Within r2SCAN+rVV10, NaCl-type thorium monoantimonide is found to have a spin polarisation of the current, negative for the minority spin of 0.0 %.

Within DFT-r2SCAN, Al2KGe (P4/nmm, no. 129) is found to have a spin polarisation of the current, negative for the minority spin of 0.0 %, a lowest plasma frequency of any direction of 0.18 eV, a highest plasma frequency of any direction of 4.96 eV, a resistivity times mean free path of 25.3 10⁻¹⁶ Ω m², a resistivity times mean free path, along the best axis of 16.9 10⁻¹⁶ Ω m² and a root-mean-square Fermi velocity of 7.35 10⁵ m/s.

Within r2SCAN+rVV10, AlThH2 (Cmcm, no. 63) is found to have a spin polarisation of the current, negative for the minority spin of 0.0 %, a root-mean-square Fermi velocity of 6.15 10⁵ m/s, a lowest plasma frequency of any direction of 3.36 eV, a resistivity times mean free path of 13.2 10⁻¹⁶ Ω m², a resistivity times mean free path, along the best axis of 9.1 10⁻¹⁶ Ω m² and a resistivity times mean free path, along the worst axis of 24.2 10⁻¹⁶ Ω m².

Within DFT-r2SCAN, FeOsIr4 (P4/mmm) is found to have a spin polarisation of the current, negative for the minority spin of 0.0 %, a lowest plasma frequency of any direction of 4.20 eV, a highest plasma frequency of any direction of 6.33 eV, a resistivity times mean free path of 7.9 10⁻¹⁶ Ω m², a resistivity times mean free path, along the best axis of 6.5 10⁻¹⁶ Ω m² and a resistivity times mean free path, along the worst axis of 13.6 10⁻¹⁶ Ω m².

Within r2SCAN+rVV10, Nb6PbS8 (P-3, no. 147) is found to have a spin polarisation of the current, negative for the minority spin of 0.0 %, a root-mean-square Fermi velocity of 4.66 10⁵ m/s, a lowest plasma frequency of any direction of 0.60 eV, a resistivity times mean free path of 50.9 10⁻¹⁶ Ω m², a resistivity times mean free path, along the best axis of 18.1 10⁻¹⁶ Ω m² and a resistivity times mean free path, along the worst axis of 528.8 10⁻¹⁶ Ω m².

Within DFT-r2SCAN, NiMn3H (P-4m2, no. 115) is found to have a spin polarisation of the current, negative for the minority spin of 0.0 %, a lowest plasma frequency of any direction of 1.86 eV, a highest plasma frequency of any direction of 3.74 eV, a resistivity times mean free path of 14.3 10⁻¹⁶ Ω m², a resistivity times mean free path, along the best axis of 11.1 10⁻¹⁶ Ω m² and a resistivity times mean free path, along the worst axis of 34.2 10⁻¹⁶ Ω m².

Ni8Bi8SI (P4) was studied in r2SCAN+rVV10, where its spin polarisation of the current, negative for the minority spin equals 0.0 %, its root-mean-square Fermi velocity equals 3.22 10⁵ m/s, its lowest plasma frequency of any direction equals 1.60 eV, its resistivity times mean free path equals 27.5 10⁻¹⁶ Ω m², its resistivity times mean free path, along the best axis equals 12.7 10⁻¹⁶ Ω m² and its resistivity times mean free path, along the worst axis equals 65.8 10⁻¹⁶ Ω m².

Ir3RuB (P3m1, no. 156) was studied in DFT-r2SCAN, where its spin polarisation of the current, negative for the minority spin equals 0.0 %, its lowest plasma frequency of any direction equals 4.55 eV, its highest plasma frequency of any direction equals 8.12 eV, its resistivity times mean free path equals 6.2 10⁻¹⁶ Ω m², its resistivity times mean free path, along the best axis equals 4.8 10⁻¹⁶ Ω m² and its resistivity times mean free path, along the worst axis equals 13.8 10⁻¹⁶ Ω m².

Mo5VK2S6 (Pm, no. 6) was studied in r2SCAN+rVV10, where its spin polarisation of the current, negative for the minority spin equals 0.0 %, its root-mean-square Fermi velocity equals 3.89 10⁵ m/s, its lowest plasma frequency of any direction equals 0.25 eV, its resistivity times mean free path equals 63.1 10⁻¹⁶ Ω m², its resistivity times mean free path, along the best axis equals 21.6 10⁻¹⁶ Ω m² and its highest plasma frequency equals 3.26 eV.

A15 SnZr3 was studied in DFT-r2SCAN, where its spin polarisation of the current, negative for the minority spin equals 21 %, its lowest plasma frequency of any direction equals 3.61 eV, its highest plasma frequency of any direction equals 3.61 eV, its resistivity times mean free path equals 13.3 10⁻¹⁶ Ω m², its resistivity times mean free path, along the best axis equals 13.3 10⁻¹⁶ Ω m² and its resistivity times mean free path, along the worst axis equals 13.3 10⁻¹⁶ Ω m².

Ta2S (P4/nmm, no. 129) was studied in r2SCAN+rVV10, where its spin polarisation of the current, negative for the minority spin equals 0.0 %, its root-mean-square Fermi velocity equals 3.52 10⁵ m/s, its lowest plasma frequency of any direction equals 2.63 eV, its resistivity times mean free path equals 17.5 10⁻¹⁶ Ω m², its resistivity times mean free path, along the best axis equals 14.4 10⁻¹⁶ Ω m² and its resistivity times mean free path, along the worst axis equals 30.8 10⁻¹⁶ Ω m².

TiMoBC (Cmcm) was studied in r2SCAN+rVV10, where its spin polarisation of the current, negative for the minority spin equals 0.0 %, its root-mean-square Fermi velocity equals 5.38 10⁵ m/s, its lowest plasma frequency of any direction equals 4.04 eV, its resistivity times mean free path equals 13.1 10⁻¹⁶ Ω m², its resistivity times mean free path, along the best axis equals 11.8 10⁻¹⁶ Ω m² and its resistivity times mean free path, along the worst axis equals 15.2 10⁻¹⁶ Ω m².

Within DFT-r2SCAN, Rh4Ni2Nb3B6 (P1, no. 1) is found to have a spin polarisation of the current, negative for the minority spin of 0.0 %, a lowest plasma frequency of any direction of 1.49 eV, a highest plasma frequency of any direction of 1.81 eV, a resistivity times mean free path of 40.9 10⁻¹⁶ Ω m², a resistivity times mean free path, along the best axis of 34.9 10⁻¹⁶ Ω m² and a resistivity times mean free path, along the worst axis of 59.0 10⁻¹⁶ Ω m².

Bi2PdLa (P4/nmm, no. 129) was studied in DFT-r2SCAN, where its spin polarisation of the current, negative for the minority spin equals 0.0 %, its lowest plasma frequency of any direction equals 2.37 eV, its highest plasma frequency of any direction equals 4.55 eV, its resistivity times mean free path equals 18.2 10⁻¹⁶ Ω m², its resistivity times mean free path, along the best axis equals 14.0 10⁻¹⁶ Ω m² and its resistivity times mean free path, along the worst axis equals 45.0 10⁻¹⁶ Ω m².

Within DFT-r2SCAN, Ni4Si3P9 (R3) is found to have a spin polarisation of the current, negative for the minority spin of 0.0 %, a lowest plasma frequency of any direction of 2.06 eV, a highest plasma frequency of any direction of 2.44 eV, a resistivity times mean free path of 30.2 10⁻¹⁶ Ω m², a resistivity times mean free path, along the best axis of 24.2 10⁻¹⁶ Ω m² and a resistivity times mean free path, along the worst axis of 34.5 10⁻¹⁶ Ω m².

Ru3Rh3Ge8 (C2) was studied in DFT-PBEsol, where its spin polarisation of the current, negative for the minority spin equals 0.0 %.

Within DFT-r2SCAN, In3ThY2Lu2 (Cmcm, no. 63) is found to have a spin polarisation of the current, negative for the minority spin of 2 %, a lowest plasma frequency of any direction of 1.57 eV, a highest plasma frequency of any direction of 2.06 eV, a resistivity times mean free path of 34.5 10⁻¹⁶ Ω m², a resistivity times mean free path, along the best axis of 27.4 10⁻¹⁶ Ω m² and a resistivity times mean free path, along the worst axis of 43.8 10⁻¹⁶ Ω m².

Sc2Y3Ge3 (P63/mcm, no. 193) was studied in DFT-r2SCAN, where its spin polarisation of the current, negative for the minority spin equals 62 %, its lowest plasma frequency of any direction equals 1.70 eV, its highest plasma frequency of any direction equals 1.97 eV, its resistivity times mean free path equals 41.4 10⁻¹⁶ Ω m², its resistivity times mean free path, along the best axis equals 31.8 10⁻¹⁶ Ω m² and its resistivity times mean free path, along the worst axis equals 48.7 10⁻¹⁶ Ω m².

Within DFT-r2SCAN, Pd7Be (R3) is found to have a spin polarisation of the current, negative for the minority spin of 0.0 %, a lowest plasma frequency of any direction of 2.03 eV, a highest plasma frequency of any direction of 2.21 eV, a resistivity times mean free path of 18.9 10⁻¹⁶ Ω m², a resistivity times mean free path, along the best axis of 16.3 10⁻¹⁶ Ω m² and a resistivity times mean free path, along the worst axis of 20.5 10⁻¹⁶ Ω m².

Fe2Sc2Ge2C (C2/m, no. 12) was studied in DFT-r2SCAN, where its spin polarisation of the current, negative for the minority spin equals 0.0 %, its lowest plasma frequency of any direction equals 1.86 eV, its highest plasma frequency of any direction equals 3.05 eV, its resistivity times mean free path equals 26.2 10⁻¹⁶ Ω m², its resistivity times mean free path, along the best axis equals 18.3 10⁻¹⁶ Ω m² and its resistivity times mean free path, along the worst axis equals 43.3 10⁻¹⁶ Ω m².

Within r2SCAN+rVV10, ZnCuCaSi2 (I-4m2, no. 119) is found to have a spin polarisation of the current, negative for the minority spin of 0.0 %.

Within DFT-r2SCAN, CoMgGe (P4/nmm, no. 129) is found to have a spin polarisation of the current, negative for the minority spin of 0.0 %, a lowest plasma frequency of any direction of 4.40 eV, a highest plasma frequency of any direction of 4.81 eV, a resistivity times mean free path of 13.4 10⁻¹⁶ Ω m², a resistivity times mean free path, along the best axis of 12.2 10⁻¹⁶ Ω m² and a resistivity times mean free path, along the worst axis of 14.1 10⁻¹⁶ Ω m².

Th5Sn3 (P63/mcm) was studied in DFT-r2SCAN, where its spin polarisation of the current, negative for the minority spin equals 0.0 %, its lowest plasma frequency of any direction equals 2.33 eV, its highest plasma frequency of any direction equals 3.27 eV, its resistivity times mean free path equals 28.6 10⁻¹⁶ Ω m², its resistivity times mean free path, along the best axis equals 20.7 10⁻¹⁶ Ω m² and its resistivity times mean free path, along the worst axis equals 35.4 10⁻¹⁶ Ω m².

Chevrel phase Mo6NaS8 was studied in DFT-r2SCAN, where its spin polarisation of the current, negative for the minority spin equals 0.0 %, its lowest plasma frequency of any direction equals 1.64 eV, its highest plasma frequency of any direction equals 2.06 eV, its resistivity times mean free path equals 33.4 10⁻¹⁶ Ω m², its resistivity times mean free path, along the best axis equals 25.9 10⁻¹⁶ Ω m² and its resistivity times mean free path, along the worst axis equals 39.1 10⁻¹⁶ Ω m².

Within DFT-r2SCAN, Heusler Pd2LiSi is found to have a spin polarisation of the current, negative for the minority spin of 0.0 %, a lowest plasma frequency of any direction of 7.73 eV, a highest plasma frequency of any direction of 7.73 eV, a resistivity times mean free path of 7.4 10⁻¹⁶ Ω m², a resistivity times mean free path, along the best axis of 7.4 10⁻¹⁶ Ω m² and a resistivity times mean free path, along the worst axis of 7.4 10⁻¹⁶ Ω m².

Within DFT-r2SCAN, Ni2ZrYGe4 (Immm, no. 71) is found to have a spin polarisation of the current, negative for the minority spin of 0.0 %, a lowest plasma frequency of any direction of 2.62 eV, a highest plasma frequency of any direction of 3.82 eV, a resistivity times mean free path of 24.5 10⁻¹⁶ Ω m², a resistivity times mean free path, along the best axis of 18.6 10⁻¹⁶ Ω m² and a resistivity times mean free path, along the worst axis of 33.1 10⁻¹⁶ Ω m².

Within r2SCAN+rVV10, IrY3I3 (P21/m, no. 11) is found to have a spin polarisation of the current, negative for the minority spin of 0.0 %, a root-mean-square Fermi velocity of 2.60 10⁵ m/s, a lowest plasma frequency of any direction of 0.35 eV, a resistivity times mean free path of 61.1 10⁻¹⁶ Ω m², a resistivity times mean free path, along the best axis of 29.4 10⁻¹⁶ Ω m² and a resistivity times mean free path, along the worst axis of 631.5 10⁻¹⁶ Ω m².

Ti2HfSb (I-4, no. 82) was studied in DFT-r2SCAN, where its spin polarisation of the current, negative for the minority spin equals 0.0 %, its lowest plasma frequency of any direction equals 1.00 eV, its highest plasma frequency of any direction equals 1.83 eV, its resistivity times mean free path equals 42.9 10⁻¹⁶ Ω m², its resistivity times mean free path, along the best axis equals 25.5 10⁻¹⁶ Ω m² and its resistivity times mean free path, along the worst axis equals 65.2 10⁻¹⁶ Ω m².

CaY2Te3 (Immm) was studied in r2SCAN+rVV10, where its spin polarisation of the current, negative for the minority spin equals 0.0 %.

Within DFT-r2SCAN, BaIr2P2 (I4/mmm) is found to have a spin polarisation of the current, negative for the minority spin of 0.0 %.

Ta2HfTe2 (I4mm, no. 107) was studied in r2SCAN+rVV10, where its spin polarisation of the current, negative for the minority spin equals 0.0 %, its root-mean-square Fermi velocity equals 4.53 10⁵ m/s, its lowest plasma frequency of any direction equals 0.92 eV, its resistivity times mean free path equals 35.3 10⁻¹⁶ Ω m², its resistivity times mean free path, along the best axis equals 24.8 10⁻¹⁶ Ω m² and its resistivity times mean free path, along the worst axis equals 222.6 10⁻¹⁶ Ω m².

Within r2SCAN+rVV10, IrYC (Pmmm, no. 47) is found to have a spin polarisation of the current, negative for the minority spin of 0.0 %, a root-mean-square Fermi velocity of 5.37 10⁵ m/s, a lowest plasma frequency of any direction of 2.27 eV, a resistivity times mean free path of 13.7 10⁻¹⁶ Ω m², a resistivity times mean free path, along the best axis of 8.0 10⁻¹⁶ Ω m² and a resistivity times mean free path, along the worst axis of 34.5 10⁻¹⁶ Ω m².